DFT results

When substitutional Li on the Al site neighboring substitutional Ca on the Al site in wurtzite AlN (charge -2, spin 1/2, about Cs symmetry, nucleus: N with 4 Al at 1.86 to 1.92 Å, 2.81 Å from the atom with the most spin, mean of 2 alike) is calculated with DD-PBE0 on HSE06 geometries, the ¹⁴N Fermi contact hyperfine constant is 3.05 MHz, the ¹⁴N dipolar HFCC A_dip (A∥ = A_iso + 2A_dip) is 1.89 MHz, the ¹⁴N nuclear quadrupole coupling constant is -0.31 MHz and the Voronoi atomic spin population ρ is 0.031 electrons.